{"compound": "dissociation of adsorbed CHNH₂ into adsorbed NH₂ and adsorbed CH on the Ru/Si-terminated (110) surface of CsCl-type RuSi", "method": "r2SCAN+rVV10//rev-vdW-DF2", "remark": "not checked against measurements", "reaction energy (each species adsorbed separately) [eV]": 0.00}
{"compound": "transition state for H diffusion into Si-terminated NiSi₂(111)", "system": "H areal density 2.0 nm⁻², path endpoints: lowest-energy sites on the surface and up to 2.58 Å below it", "method": "rev-vdW-DF2", "largest displacement of a host atom [Å]": 0.13, "strain energy of the host lattice [eV]": 0.14}
{"compound": "Si(110) surface with all other sites capped by H", "system": "band of the bend of SiH bonded to three Si (mixed with the bend of SiH bonded to Ge and two Si; 2 modes per cell) at the reacting site after the step SiH2Cl2(g) → SiHCl2* + H* (at two bonded surface atoms (bare Ge and bare Ge)), cell area 1.3 nm²", "method": "r2SCAN+rVV10", "remark": "the product may have lower forms", "harmonic wavenumber (intensity-weighted mean) [cm-1]": 637, "harmonic wavenumber with D in place of H [cm-1]": 477}
{"compound": "product complex (PC) for Rh(CH₂CHCH₂)₃ + CH₃OH → Rh(CH₂CHCH₂)₂(CH₃O) + CH₃CHCH₂ (protolysis, gas phase)", "system": "total electron spin 0", "method": "PW6B95-D3(BJ)//ωB97X-D3(BJ)", "remark": "not checked against measurements", "enthalpy at 298 K relative to the separated reactants [kJ/mol]": 9.6}
{"compound": "SiO2 on Si0.75Ge0.25(001) strained to Si", "system": "Si atom (bonded to 4 O at 1.61 to 1.64 Å; 3.3 Å from the defect's centre; 3.0 Å into the amorphous SiO2 from the interface) at interstitial H (charge +1; 4.5 Å into the amorphous SiO2 from the interface) in a stack", "method": "r2SCAN ΔSCF on HSE06 geometries", "remark": "atoms' shifts narrowly missed their lab check; one small model of the interface; the alloy is an ordered stand-in; the frozen core made Si's shifts 12% too large in test molecules; includes this model's interface dipole", "core-level Si 2p binding-energy shift (relative to the mean line inside the Si0.75Ge0.25 without the defect) [eV]": 5.06}
{"compound": "the reaction WHBr* → WBr* + H* on W(110)", "method": "harmonic transition-state theory on r2SCAN+rVV10//rev-vdW-DF2", "remark": "the same calculation in rev-vdW-DF2 missed its lab check on barriers", "log10 of the forward rate constant in s⁻¹ (200 °C)": 7.9, "log10 of the forward rate constant in s⁻¹ (300 °C)": 8.8, "log10 of the forward rate constant in s⁻¹ (400 °C)": 9.5, "log10 of the backward rate constant in s⁻¹ (300 °C, per site at unit coverages)": 9.4}
{"compound": "C₂H₆ adsorption on hydroxylated hexagonal La₂O₃(0001), OH coverage 10.0 nm⁻²", "system": "adsorbed as the whole molecule, 0.83 per square nanometre", "method": "r2SCAN+rVV10", "remark": "not checked against measurements; one of several forms of this termination; the surface is metastable, as it has a lower form", "adsorption energy (negative if bound) [eV]": -0.34}
{"compound": "MoOI₂ adsorbed on the Mo(321) surface", "method": "rev-vdW-DF2", "remark": "a bond is so stretched that an adsorbate may be little more than its pieces; some starts fell apart, so it may be short-lived", "zero-point energy change on adsorption [eV]": 0.01, "net Bader charge on the adsorbate [e]": -1.52, "work function change on adsorption (one adsorbate per 1.11 nm²) [eV]": -0.10, "highest harmonic wavenumber of the adsorbate [cm-1]": 495}
{"compound": "Au", "system": "Bᵢ migration, path: the lowest for long-range travel", "method": "DFT-PBEsol", "migration barrier [eV]": 0.76}
{"compound": "a-InGaZnO (In:Ga:Zn = 1:1:4)", "system": "O atom (bonded to 4 Zn at 1.93 to 2.04 Å), defect-free, melt-quenched sample 2", "method": "HSE06 on r2SCAN geometries", "remark": "such values missed their lab check; a learned potential made the glass", "quadrupole coupling C_Q of ¹⁷O [MHz]": 1.79}
{"compound": "the gas-phase dissociative ionization e⁻ + BMe(OH)2 → BMe(OH) + OH⁺ + 2 e⁻", "method": "CCSD(T)//ωB97X-D3(BJ)", "remark": "not checked against measurements", "thermochemical threshold energy at 0 K [eV]": 19.24}
{"compound": "gas-phase reaction WBr4 + SiH4 → WHBr3 + SiH3Br", "method": "ωB97M(2)//PBE0-D3(BJ)", "remark": "not checked against measurements", "reaction enthalpy at 298 K [kJ/mol]": 40.6}
{"compound": "amorphous HfO₂ with 6.7 OH/nm²", "system": "reaction [C6H6N]* + HfCl4 → Cl* + [C6H6N]HfCl3 at a full inhibitor layer of aniline (bound by aniline + OH* → C6H6N* + H2O; 4.2 per nm²), 1.19 nm² supercell", "method": "r2SCAN+rVV10", "remark": "not checked against measurements; from a constrained structure, not a true saddle; one patch of a glass that a learned potential made", "transition-state energy (relative to the separated reactants) [eV]": 0.57, "activation barrier (from the adsorbed state) [eV]": 1.18}
{"compound": "O1 Zn1", "system": "aluminum atom occupying a zinc lattice site, charge +1, atom: Zn with 4 O at 1.95 to 2.05 Å, 3.2 Å from the defect", "method": "r2SCAN ΔSCF", "remark": "such values missed their lab check, which had only other elements", "core-level Zn 2p binding-energy shift (relative to the perfect crystal) [eV]": 0.59, "initial-state part of the Zn 2p shift (relative to the perfect crystal) [eV]": 0.56, "final-state (screening) part of the Zn 2p shift (relative to the perfect crystal) [eV]": 0.03}
{"compound": "substitutional nitrogen impurity (N_O) in amorphous In-Ga-Zn-O of composition In:Ga:Zn = 5:1:3", "method": "HSE06 (relaxed in HSE06)", "remark": "a learned potential made the glass; not checked against measurements, and a related check on crystals missed; the sites that gave a value needn't be typical", "standard deviation over sites of the reaction energy of filling the O vacancy (from ½N2, charge +2 when empty and -1 when filled, Fermi level at the conduction band minimum) [eV]": 0.88}
{"compound": "clean Ru(0001)", "system": "reaction Ru(dmpd)2 → C14H21Ru* + H* (by C-H scission; Ru(dmpd)2 = bis(2,4-dimethylpentadienyl)ruthenium) at a full inhibitor layer of acetylacetone (enol) (bound by Hacac → C5H7O2* + ½ H2; 2.5 per nm²), less one molecule per cell,, 1.57 nm² supercell", "method": "r2SCAN+rVV10", "reacting C-H distance at the transition state [Å]": 1.52, "reacting H-Ru distance at the transition state [Å]": 1.65, "reacting C-Ru distance at the transition state [Å]": 2.09}
{"compound": "AlF on the Al-terminated (110) surface of Al₃Ta", "method": "r2SCAN+rVV10//rev-vdW-DF2", "remark": "the same calculation in rev-vdW-DF2 missed its lab check on binding energies", "harmonic free energy of adsorption at 10 Pa (200 °C) [eV]": -0.54, "harmonic free energy of adsorption at 10 Pa (300 °C) [eV]": -0.32, "harmonic free energy of adsorption at 10 Pa (400 °C) [eV]": -0.11}
{"compound": "4H-SiC", "space_group": "No. 186", "system": "phosphorus atom occupying a silicon lattice site complexed with the carbon self-interstitial, 4H polytype, charge 0, Cs symmetry, local vibrational mode: the 2nd highest of 4, shared by the defect's C and P", "method": "DFT-r2SCAN", "remark": "may lie within the host's longitudinal optical band", "share of the mode's kinetic energy (on the defect's C)": 0.42, "share of the mode's kinetic energy (on a C 1.40 Å from the defect's C)": 0.30, "share of the mode's kinetic energy (on the defect's P)": 0.14, "share of the mode's kinetic energy (on a nearby C, the higher in share of 2 such)": 0.03, "share of the mode's kinetic energy (on a nearby C, the lower in share of 2 such)": 0.02, "angle of the motion from the c axis (for the defect's C) [degrees]": 60}
{"compound": "breaking of the Sn-O bond in a cluster model of SnO₂, Sn(OH)₃-OSn(OH)₃, on reaction with F⁻ in the aqueous phase", "system": "1 further explicit water, etchant at 1 mol/L, a path on which the metal first binds the new group", "method": "ωB97M-V/SMD//B3LYP-D4", "remark": "this method missed its lab check; includes the metal's uptake of water; the metal may hold too few waters; with so few waters the separated reactants lie too high, so the etchant seems too reactive; forms with a further bridge, which can be much lower, were left out", "electronic energy of the reactant complex relative to the separated reactants [kJ/mol]": -104.7, "electronic energy of the first transition state relative to the separated reactants (Sn-F forms and H transfer) [kJ/mol]": -106.4, "electronic energy of the first intermediate relative to the separated reactants (with the bond whole and a new group other than water on the metal) [kJ/mol]": -156.6, "electronic energy of the second transition state relative to the separated reactants (H transfer) [kJ/mol]": -97.6, "electronic energy of the second intermediate relative to the separated reactants (with the bond whole and a new group other than water on the metal) [kJ/mol]": -179.3, "electronic energy of the third transition state relative to the separated reactants (Sn-O breaks) [kJ/mol]": -109.2}
{"compound": "In1 N1", "space_group": "No. 186", "system": "(10-10) inversion domain boundary with the Holt structure, with a lateral rigid-body shift off the ideal structure, periodically repeated every 31 Å", "method": "TASK on r2SCAN geometries", "remark": "not checked against measurements", "theoretical band gap without the fault [eV]": 0.597}
{"compound": "β-Si3N4(0001) with 6.0 NH2 and 6.0 NH per nm²", "system": "etch step (*N)SiF3 + HF(g) + NH3(g) → *NH + NH3(g) + SiF4(g) (HF breaking the last Si-N back bond, with NH3 as the proton's relay; once the site has reacted with 2 HF; the site also has a dative bond), 1.50 nm² cell", "method": "ωB97M-V//r2SCAN+rVV10", "remark": "not checked against measurements; the reference surface relaxed to a lower form", "co-adsorption energy of both molecules before reaction (negative if bound) [eV]": -1.16, "reaction energy (from the separated reactants to the separated products) [eV]": -0.51, "reaction energy (from the separated reactants to the adsorbed products, before desorption) [eV]": -1.87, "desorption energy of both gaseous products [eV]": 1.36}
{"compound": "SiN adsorbed on the Rh(211) surface", "method": "optB88-vdW//rev-vdW-DF2", "remark": "the same calculation in rev-vdW-DF2 missed its lab check", "formation energy (against NH3(g), SiH4(g) and H2(g)) [eV]": -1.53}
{"compound": "B(OiPr)3 adsorbed on hydroxylated α-Al2O3(0001), with 15.3 bridging OH per nm²", "system": "adsorbed as the whole molecule, 0.73 per square nanometre", "method": "r2SCAN+rVV10", "remark": "not checked against measurements", "adsorption energy (negative if bound) [eV]": -0.96}
{"compound": "InGaZnO4", "space_group": "P2/m", "system": "Fe on Ga's site, Ga and Zn ordered in rows, charge 0, spin 5/2, about Cs symmetry, nucleus: O with 1 Ga at 1.87 Å, 2 Zn at 1.98 Å and 1 Fe at 2.17 Å, 2.17 Å from the atom with the most spin", "method": "DD-PBE0 on HSE06 geometries", "remark": "the sign means little, as η is near 1", "quadrupole coupling eQVzz/h of ¹⁷O [MHz]": -2.59}